Cd3HgBe2Te6 (P3m1) by HSE06 => lowest optical phonon at the zone centre (negative if imaginary) 18.93 cm⁻¹